DFT results

crystal; symmetry; case; method; remark; result
Mg in place of one Ti atom 1.3 Å below the Al-terminated Al3Ti(110) surface; -; -; rev-vdW-DF2; this method missed its lab check on pure metals; "energy to replace one titanium atom with magnesium using the elemental solids as reservoirs 1.45 eV; segregation energy E_seg with respect to the same type of site at a depth of 4.0 Å (negative if this site is favoured) -0.04 eV"
gadolinium-doped ZrO2 in the polar Pca2_1 phase, Gd on 6.25% of cation sites with compensating V_O on 1.56% of O sites; -; (001) thin film, in-plane biaxial strain -1%, one Zr30Gd2O63 quasirandom supercell, homogeneous ferroelectric switching along the polar/spacer layer-exchange path; r2SCAN; not checked against measurements; "energy barrier to polarisation reversal, ΔEb 24.0 meV per formula unit; energy difference between the reversed and initial states at fixed dopant positions 9.3 meV per formula unit; Ps = ΔP/2 along the c axis 48.7 μC cm⁻²"
gas-phase dissociative electron attachment e⁻ + Sn(NMe2) → Sn + NMe2⁻; -; -; r2SCAN-D4//ωB97X-D3(BJ); "not checked against measurements; an atom's spin-orbit lowering may be too small"; 0 K thermochemical threshold energy 2.04 eV
reaction between surface-bound TaNI4 and one hydrogen adatom to give TaNI3 and HI, both adsorbed, on the N-terminated (10-11) face of epsilon-phase TaN; -; -; r2SCAN+rVV10//rev-vdW-DF2; "the same calculation in rev-vdW-DF2 missed its lab check; only an estimate, as no saddle converged"; activation energy relative to the separately adsorbed reactants 2.63 eV
H adatom defect in free-standing monolayer GaS; -; -; dielectric-dependent range-separated hybrid r2SCAN; -; "favored charge state with the Fermi energy at the gap centre 1 e; highest accessible stable charge state q 1 e; q_min (stable charge states) -1 e"
SiH2(OH)-SiH2SiH3 + CH3CO3H reaction (aqueous Si-Si oxidation, cluster model of Si); -; 3 more waters included explicitly, 1 mol dm⁻³ etchant, oxidation proceeds stepwise; LC-ωPBE-D3(BJ)/SMD//B3LYP-D4; this method missed its lab check; "overall free-energy barrier ΔG‡ (25 °C, largest climb from the reactants or any earlier minimum) 103.4 kJ/mol; log10(k_Eyring/s⁻¹) per bond at 25 °C with 1 mol/L etchant -5.3"
amorphous form of Ga2O3; -; "Ga atom (bonded to 6 O; 3.98 Å from the defect) at interstitial H (charge -1; as H on metal; nearest metals Ga at 1.6 Å, Ga at 2.8 Å, Ga at 2.9 Å, Ga at 3.0 Å and Ga at 3.2 Å)"; LAK on r2SCAN geometries; "such values missed their lab check; a learned potential made the glass; usually not the lowest form at this charge"; ⁷¹Ga NMR quadrupolar coupling parameter C_Q -23.1 MHz
Pt2Al3; P-3m1; randomly distributed Pt_Al substitutional defects, 6.0 defects per 100 lattice sites, i.e. 10% of the Al sublattice; PBEsol; -; density of states at the Fermi level 0.29 states/(eV atom)